- Si: silicon with 1 B and 1 Sn added, and 3 Si removed, in charge state −1, structure bf854e: r²SCAN energy relative to the starting structure -0.36 eV
- HfO2: polar orthorhombic HfO2 with 1 N, 1 Y and 1 H added, and 1 Hf and 1 O removed, in charge state −1, structure e94ee3: PBEsol energy relative to the starting structure -0.74 eV
- GaN: GaN with 2 C added and 1 N removed, structure 226abb: PBEsol energy relative to the starting structure 0.69 eV